Calculated properties

1. orthorhombic LaFeO3: r2SCAN+U weak magnetisation μ0M 6.5 mT